When the reaction TiCpCl3* → TiCl3* + (Cp)* on Al-terminated Al3Ti(110) precovered with 5.0 C2H5 per nm² (slab cell with a surface area of 1.4 nm²) is calculated with harmonic transition-state theory on RPBE//rev-vdW-DF2 (remark: the program warned about an electronic state; the layer rearranges into a higher form than its reference, and a lower one may exist; a lower path, on which other bonds change too, may exist; may be too fast, as any rise to the separated fragments isn't counted), the log10 of the probability of reaction per impinging gas molecule at 300 °C, provided the layer does not block it is -48.6. When C on La's site in hexagonal La2O3 (P-3m1) (net spin 3 μB at charge +4 and 2 μB at charge +3, in a metastable form at charge +3) is calculated with DFT-HSE06 (remark: it has rearranged away from the named sites; the same atoms are lower as another defect; the spin is unsure; such values missed their lab check), the effective phonon frequency ħΩ for charge state +4 in the +4/+3 configuration coordinate diagram is 21 meV, the lattice relaxation energy in charge state +3, starting from the relaxed structure of charge state +4 is 1.16 eV, the Huang–Rhys factor for lattice relaxation after the charge-state change +4 → +3, evaluated in charge state +3 is 41, the effective phonon frequency ħΩ for charge state +3 in the +4/+3 configuration coordinate diagram is 24 meV and the emission FWHM at 0 K for electron capture in charge state +4 is 0.45 eV. We ran LAK on r²SCAN geometries on an O atom (bonded to 3 In and 1 Ga at 1.86 to 2.35 Å) in amorphous In-Ga-O with In:Ga = 1:1 (defect-free quenched configuration #8) (remark: such values missed their lab check; a learned potential made the glass; the sign means little, as η is near 1) and found that its ¹⁷O quadrupolar coupling constant C_Q is 1.87 MHz. When a La-for-Mg substitution (LaMg) in Mg1 Se4 Zn3 (P-43m) (chemically ordered alloy, growth conditions giving the lowest formation energy, Δμ(La) = -3.31 eV, Δμ(Mg) = -1.26 eV with respect to elemental La and Mg) is calculated with r²SCAN with HSE06 band edges (remark: not checked against measurements), the formation energy in the +1 charge state with the Fermi level at the valence band maximum is 0.07 eV, the formation energy in the -1 charge state with the Fermi level at the valence band maximum is 5.89 eV and the formation energy (E_F = E_g/2) is 1.39 eV. We ran binary-encounter-Bethe (BEB) theory on G0W0 levels//ωB97X-D3(BJ) on gaseous ZrF3(OH) (name: trifluoro(hydroxo)zirconium) (remark: not checked against measurements) and found that its total ionisation cross section σ_ion for 15 eV electrons is 0.199 Å², its total ionisation cross section σ_ion for 20 eV electrons is 1.82 Å², its total ionisation cross section σ_ion for 30 eV electrons is 4.59 Å², its total ionisation cross section σ_ion for 50 eV electrons is 7.52 Å², its total ionisation cross section σ_ion for 70 eV electrons is 8.78 Å² and its total ionisation cross section σ_ion for 100 eV electrons is 9.33 Å². When an As interstitial (As_i) in c-boron phosphide (charge state +1) is calculated with DFT-PBEsol (remark: from a small supercell, whose images affect the defect strongly), the d_NN(As–B) is 1.94 angstrom, the spring constant for stretching between arsenic and the closest boron atom is 14.6 eV/Å², the d_NN(As–P) is 2.13 angstrom, the spring constant for stretching between arsenic and the closest phosphorus atom is 17.9 eV/Å², the As–B distance (2nd to 3rd nearest B atoms) is 2.20 angstrom and the radial force constant k_r between As and each of the 2nd to 3rd closest neighbouring B atoms is 4.6 eV/Å². We ran HSE06 ΔSCF on r²SCAN geometries on an O atom (neighbours Ga at 1.89 Å (which has 4 O), Zn at 1.97 Å (4 O), Zn at 2.06 Å (4 O), Zn at 2.08 Å (3 O); 2.61 Å from the defect) at an O vacancy holding one H (charge -1; as H on metal; the missing O was bonded to 2 Ga and 2 Zn; nearest metals Zn at 1.3 Å, Ga at 1.9 Å, Ga at 2.4 Å, Zn at 2.5 Å and Zn at 2.9 Å) in amorphous multicomponent oxide with In, Ga and Zn cations in a mole ratio of 1:1:4 (remark: not checked against measurements; a learned potential made the glass; metals trap two of the electrons, and in HSE06 such forms are almost never as stable as charge +1; without the cell's charged background, about 0.2 eV higher per unit of positive charge) and found that its oxygen 1s core-level binding energy minus its mean value in the film without defects is 0.68 eV. We ran optB88-vdW//rev-vdW-DF2 on Al(CH3CH(CH2)CH3)I2 adsorbed on Al/Cu-terminated η2-CuAl(001) (axes b < c < a) (remark: the same calculation in rev-vdW-DF2 missed its lab check) and found that its adsorbate binding energy (negative = attractive) is -2.60 eV and its E_form using solid Al and CH4, HI and H2 gases as references is -2.22 eV. When a Na-for-Ir substitution (NaIr) in iridium monosilicide (Pnma) is calculated with optB86b-vdW on r²SCAN geometries (remark: not checked against measurements), the dissolution energy of Na with elemental bulk Na and Ir as reference states is 2.14 eV. We ran DD-PBE0 on r²SCAN+rVV10 geometries on a coherent, periodic (001) multilayer of perovskite-phase BaTiO3 and BaSnO3 (1/1 cation-layer sequence, zero-stress relaxation, Amm2 phase) (remark: not checked against measurements) and found that its calculated band gap is 4.12 eV. We ran DFT-PBEsol on Mo at the coincidence boundary between W (001) and TiN (001) (one solute per 0.80 nm² of interface, lattice-matched at 8:9 surface cells with a 45° twist, mismatch strain of -0.2% and -0.2% taken up by TiN) (remark: not checked against measurements; an idealized interface, with no sites tried inside the TiN) and found that its E_seg at the most favorable segregation site, relative to a substitutional site in bulk W (negative if bound) is -0.36 eV. When a bilayer of SnSSe (S-Sn-Se from the bottom) in AbC BaC stacking (sites labeled bottom to top, uppercase for anions and lowercase for cations) is calculated with optB86b-vdW (remark: not checked against measurements), the VBM relative to the vacuum level above is -5.957 eV and the vacuum-aligned CBM (top-side vacuum reference) is -5.251 eV.